DFT results

Formula & Space group & Case & Functional & Result \\
\hline
ordered Ba$_{0.5}$Sr$_{0.5}$Pb$_{2}$ & P2/m & 1 + 1 superlattice & r2SCAN & heat of formation -0.59 eV per atom \\
Y$_{2}$Co$_{3}$RuGe$_{4}$ & P$\bar{4}$m2 & - & r2SCAN & magnetic moment 0.10 μB/atom \\